crystal, symmetry, case, method, remark, "shortest Co-Al distance (among the unstrained crystal's neighbours, at the highest stress) [Å]", "longest Co-Al distance (among the unstrained crystal's neighbours, at the highest stress) [Å]", "shortest Co-Co distance (among the unstrained crystal's neighbours, at the highest stress) [Å]", "longest Co-Co distance (among the unstrained crystal's neighbours, at the highest stress) [Å]", "shortest Al-Al distance (among the unstrained crystal's neighbours, at the highest stress) [Å]", "longest Al-Al distance (among the unstrained crystal's neighbours, at the highest stress) [Å]"
AlCo, No. 221, "under (001)[100] shear, all other stress components relaxed", DFT (r2SCAN), "run without spin, though a magnetic state lies lower at the highest stress", 2.3, 2.73, 2.74, 3.15, 2.74, 3.15